First-principles data

r²SCAN gives ordered Hf0.8Zr0.2C(100) in No. 87 (14.6 Å film) a surface energy of 2.54 J/m^2.
vdW-DF-cx gives MoY6O12 in No. 148 (remark: doubtful: it includes the strain energy of another functional's geometry) an E_f of -3.63 eV atom⁻¹.
r²SCAN gives GaSc2Te in No. 63 a D(E) averaged from about 0.2 eV below to about 0.2 eV above EF of 0.658 states/eV per atom.
HSE12s predicts that Ti8Si2C3N3 in No. 164 has a D(E) averaged from about 0.4 eV below to about 0.4 eV above EF of 0.244 states/eV per atom.
HSE03+SOC predicts that substitutional Zn on the Ag site (ZnAg) in Al6AgSr in No. 123 (1 in 4) has a D(E) averaged from about 0.4 eV below to about 0.4 eV above EF of 0.243 states/eV per atom.
r²SCAN gives CsClF2(001) in No. 58 (9.7 Å film) a surface energy of 0.16 J/m^2.
LDA gives a (110) film of SnPtSc (about 9 Å thick) an electron work function of 4.11 eV.
r²SCAN predicts that AlYGe in No. 139 has a cell length a of 4.115 Å and a lattice constant c of 14.38 Å.